HSE06 predicts that ZnPbSn2Te4 in P2/m has an average DOS within approximately ±0.2 eV of the Fermi level of 0.106 states/eV per atom. PBEsol predicts that CaAgAl4 in F-43m (remark: doubtful) has an average DOS within approximately ±0.2 eV of the Fermi level of 0.677 states/eV per atom. vdW-DF-C09 predicts that LaRhAu2 in I4/mmm has an average DOS within approximately ±0.2 eV of the Fermi level of 0.201 states/eV per atom, a mean carrier speed at the Fermi energy of 6.868 10⁵ m/s, a G_Hill of 45.99 GPa, an E_VRH of 124.6 GPa, a C11 of 179.4 GPa and a C12 of 147.4 GPa. HSE06 predicts that TiHf4 in R-3m (on the lattice of TiTa4) has an average DOS within approximately ±0.2 eV of the Fermi level of 1.214 states/eV per atom. rev-vdW-DF2 predicts that LaRh2PtB in P4/mmm has an average DOS within approximately ±0.2 eV of the Fermi level of 0.207 states/eV per atom, a G_Hill of 53.71 GPa, an E_VRH of 146.3 GPa, a C11 of 269.1 GPa, a C12 of 141.5 GPa and a C13 of 114.2 GPa. HSE06 gives Lu3C2 in P-3m1 an average DOS within approximately ±0.2 eV of the Fermi level of 0.241 states/eV per atom, a G_Hill of 32.35 GPa, an E_VRH of 82.60 GPa, a C11 of 195.2 GPa, a C12 of 47.11 GPa and a C13 of 13.59 GPa. LDA (VWN) predicts that Ti3Mn2Fe in P4/mmm has an average DOS within approximately ±0.2 eV of the Fermi level of 0.897 states/eV per atom and a largest local spin magnetic moment μ_spin of 0.000 μB. HSE06 predicts that GeSi8C in R3m (at the lattice parameters of SnSi8C) has an average DOS within approximately ±0.2 eV of the Fermi level of 0.023 states/eV per atom. LDA gives YAuZnAl2 in I4mm an average DOS within approximately ±0.2 eV of the Fermi level of 0.393 states/eV per atom. LDA predicts that B2 RhIn has an average DOS within approximately ±0.2 eV of the Fermi level of 0.610 states/eV per atom and a mean carrier speed at the Fermi energy of 4.033 10⁵ m/s. SCAN+rVV10 gives Sr2RhAuN in P4/mmm an average DOS within approximately ±0.2 eV of the Fermi level of 0.404 states/eV per atom. LDA predicts that VPtS2Se2 in P3m1 has an average DOS within approximately ±0.2 eV of the Fermi level of 0.497 states/eV per atom, a spin polarisation near the Fermi level of 34.34 % and a largest local spin magnetic moment μ_spin of 1.021 μB. PBEsol gives YVCu2Te4 in P2/m an average DOS within approximately ±0.2 eV of the Fermi level of 0.537 states/eV per atom, a spin polarisation near the Fermi level of 81.80 %, a G_Hill of 18.14 GPa, an E_VRH of 48.55 GPa, a largest local spin magnetic moment μ_spin of 2.233 μB and a Poisson's ratio (Hill) of 0.339. MS1 gives AuIn2 in Fm-3m (+1.6% uniaxial strain along [111], other dimensions held) an average DOS within approximately ±0.2 eV of the Fermi level of 0.336 states/eV per atom, a mean carrier speed at the Fermi energy of 11.67 10⁵ m/s, an energy relative to the unstrained structure of 0.839 meV per atom and a uniaxial stress (+ tensile, − compressive) of 1.343 GPa. mBEEF gives LaYInZn in F-43m an average DOS within approximately ±0.2 eV of the Fermi level of 0.812 states/eV per atom and a mean carrier speed at the Fermi energy of 3.103 10⁵ m/s. LDA (VWN) gives Ti2As in P4/nmm an average DOS within approximately ±0.2 eV of the Fermi level of 0.755 states/eV per atom.